* HfZrSn<sub>2</sub>As<sub>2</sub> in P4mm, tetragonal: r2SCAN resistivity from phonons at 300 K (in the basal plane) 23.82 μΩ cm, resistivity from phonons at 300 K (along c) 59.86 μΩ cm, electron-phonon coupling constant λ 0.728, electrons' mean free path at 300 K 5.466 nm
* Pb3SeTe2 in P-3m1: LDA volume 30.3 Å³/atom
* CuMoO4-III in P-1, -1.5% biaxial strain in the (010) plane: PBEsol (remark: not the ground state; doubtful: two programs disagree under PBEsol) net magnetic moment 0.14 μB/atom
* Au<sub>6</sub>Sb<sub>3</sub>Te<sub>2</sub>Se in Cm, monoclinic: PET-OMAD-S (machine-learned potential) formation energy -0.03 eV/atom